{"formula": "hydroxylated anatase TiO₂(001) surface (4.7 terminal OH/nm²)", "case": "Cl atom (in Cl2HOTi; bonded to Ti; one of 2 alike) of the adsorbed product of the step O-TiCl3* + H2O → O-TiCl2(OH)* + HCl (earlier: TiCl4 binds at O-H and loses Cl as HCl), areal coverage of 0.78 per square nanometer", "xc": "r²SCAN ΔSCF on r²SCAN+rVV10 geometries", "remark": "not checked against measurements; the real surface's full reconstruction is left out; the product may have lower forms", "ΔBE(Cl 2p3/2) vs. Cl bonded to Ti in TiCl₄(g) [eV]": -1.90, "Cl 2p3/2 XPS shift due to initial-state effects, relative to Ti-bound Cl in TiCl₄ vapor [eV]": -0.78, "screening contribution to the Cl 2p3/2 binding energy shift with respect to Cl bound to Ti in gaseous TiCl₄ [eV]": -1.12}
{"formula": "O-covered Mo(110) (0.50 ML, threefold sites, 2×1)", "case": "Cl atom (bonded to Ta; Cl-Ta 2.30 Å) of intact adsorbed TaCl5, areal coverage of 0.89 per square nanometer", "xc": "RPBE ΔSCF on r²SCAN+rVV10 geometries", "remark": "not checked against measurements; at best metastable, as a reacted form is lower; a charge-transfer final state, so the main line may lie higher", "Cl 2p3/2 binding energy plus the adsorbate-free surface's work function, minus the 2p3/2 binding energy of Cl bonded to Ta in gaseous TaCl₅ at 2.27 Å from its heavy neighbor [eV]": -2.49}